DFT results

1. hexagonal La₂O₃ [P3̄m1], V_O-Hf_La, charge +3, on the O site with 4 La at 2.37 to 2.45 Å, atom: O with 1 Hf at 2.15 Å and 4 La at 2.64 to 2.83 Å, 2.2 Å from the defect: PBEsol ΔSCF on r2SCAN geometries (remark: such values missed their lab check) O 1s BE shift referenced to the same crystallographic site in the pristine host 0.64 eV, O 1s binding energy minus its site-averaged value in the defect-free lattice 0.38 eV
2. cuprite (Cu₂O), V_Cu-Cl_O, charge 0, atom: O with 3 Cu at 1.81 Å, 1.7 Å from the defect: PBEsol ΔSCF on r2SCAN geometries (remark: such values missed their lab check) O 1s core-level shift relative to the perfect crystal -1.29 eV
3. HfO₂ on In₃GaZn₂O₈ (both amorphous), O atom (bonded to 3 Hf at 2.04 to 2.31 Å; 5.0 Å from the defect's centre; 4.2 Å into the amorphous HfO2 from the interface) at an O vacancy (charge 0; 0.4 Å into the amorphous HfO2 from the interface) in a stack: PBEsol ΔSCF on HSE06 geometries (remark: atoms' shifts narrowly missed their lab check; one small model of the interface) O 1s core-level shift with respect to the mean binding energy in the interior of a-HfO₂ without the defect -0.18 eV, oxygen 1s chemical shift excluding final-state screening, referred to the average photoemission line inside the amorphous HfO₂ film without the defect -0.13 eV, core-hole relaxation contribution to the O 1s chemical shift vs. the defect-free a-HfO₂ interior average -0.05 eV
4. TiN(111)/m-HfO₂(001)/TiN(111) stack, O atom (bonded to 4 Hf at 2.09 to 2.29 Å; 2.4 Å from the defect's centre; 3.8 Å into the monoclinic HfO2(001) from the electrode's outer plane) at an O vacancy (4.5 Å into the monoclinic HfO2(001) from the electrode's outer plane) in a stack: LAK ΔSCF on r2SCAN geometries (remark: atoms' shifts narrowly missed their lab check; one small model of the interface; the shift's zero is unsure by a few tenths of an eV) binding-energy shift of the O 1s photoelectron line from its mean position in defect-free m-HfO₂(001) at 3–5.5 Å from the metal 0.57 eV
5. β-Ga2O3 [C2/m], Ti on Ga's site next to Zn on Ga's site, charge 0, on the Ga site with 6 O at 1.94 to 2.07 Å, atom: O with 1 Ti at 1.82 Å, 1 Ga at 1.85 Å and 1 Zn at 2.14 Å, 1.8 Å from the defect: r2SCAN ΔSCF (remark: such values missed their lab check) O 1s BE shift referenced to the same crystallographic site in the pristine host 0.12 eV, O 1s binding energy minus its site-averaged value in the defect-free lattice -0.10 eV, initial-state contribution to the O 1s core-level shift relative to the same site in the perfect crystal 0.46 eV, final-state term of the O 1s CLS (referenced to the equivalent site in the defect-free bulk) -0.34 eV
6. Si(100)-(2×1), with one H on each dimer atom, O atom (in C4H10O2Sb; bonded to C and Sb; one of 2 alike) of the adsorbed product of the step Si-H* + Sb(OEt)3 → Si-Sb(OEt)2* + EtOH, coverage 0.85 per nm²: PBEsol ΔSCF on r2SCAN+rVV10 geometries (remark: not checked against measurements; the product may have lower forms; less sure, as electrons probably drifted into a level that the hole pulls down) core-level O 1s binding-energy shift (relative to O bonded to C and Sb in gaseous Sb(OEt)3) -1.31 eV
7. fluorinated m-HfO₂(001) with 7.6 bridging F/nm², O atom (bonded to Ru, and to Hf of the surface) of intact adsorbed RuO4, at a coverage of 0.95/nm²: r2SCAN ΔSCF on r2SCAN+rVV10 geometries (remark: not checked against measurements; one of several forms of this termination; the surface is metastable, as it has a lower form; less sure, as electrons probably drifted into a level that the hole pulls down) O 1s XPS chemical shift referenced to the O atom bonded to Ru in the free RuO₄ molecule -1.02 eV, core-hole screening part of the O 1s CLS relative to O bonded to Ru in an isolated RuO₄ molecule -1.66 eV
8. hydroxylated anatase TiO2(001), with 4.7 terminal OH per nm², O atom (in C6H18N3O3Ti; bonded to H and O; donating an H bond to O) of the adsorbed product of the step O-Ti(NMe2)3* + O3 → O-Ti(NMe2)2(NMeCH2-OOOH)* (earlier: Ti(NMe2)4 binds at O-H and loses NMe2 as HNMe2), coverage 0.78 per nm²: r2SCAN ΔSCF on r2SCAN+rVV10 geometries (remark: not checked against measurements; the real surface's full reconstruction is left out; the product may have lower forms; less sure, as electrons probably drifted into a level that the hole pulls down) O 1s binding energy shift relative to O bonded to O in gas-phase O₃ -2.74 eV, final-state part of ΔBE(O 1s) vs. O bonded to O in O₃(g) -1.99 eV